First-principles data

At the r2SCAN ΔSCF level, Y substituting for Zr adjacent to La substituting for Zr in HfZrO4 (HZO) (Pc) (polar orthorhombic phase, Hf and Zr in alternate (001) planes, charge 0, atom: Y with 8 O at 2.11 to 3.06 Å, part of the defect) (remark: such values missed their lab check, which had only other elements) shows an Y 3d core-level binding energy shift relative to substitutional Y on the Hf site in charge state -1 of 0.29 eV, an initial-state contribution to the Y 3d core-level shift relative to substitutional Y on the Hf site in charge state -1 of 0.29 eV and a final-state contribution to the Y 3d core-level shift relative to Y on the Hf site in charge state -1 of 0.00 eV.
At the r2SCAN ΔSCF level, W on Hf's site next to Y on Hf's site in monoclinic HfO2 (P21/c) (charge +1, atom: Y with 7 O at 2.15 to 2.37 Å, part of the defect) (remark: such values missed their lab check, which had only other elements) shows an Y 3d core-level binding energy shift relative to substitutional Y on the Hf site in charge state -1 of 0.61 eV, an initial-state contribution to the Y 3d core-level shift relative to substitutional Y on the Hf site in charge state -1 of 0.62 eV and a final-state contribution to the Y 3d core-level shift relative to Y on the Hf site in charge state -1 of -0.01 eV.